First-principles data

Compound & Case & Theory & Computed E$_{g}$ [eV] \\
\hline
D022 TaPd$_{3}$ & ε = +3.6% along [100], all other strain components zero & HSE06 & 0.00 \\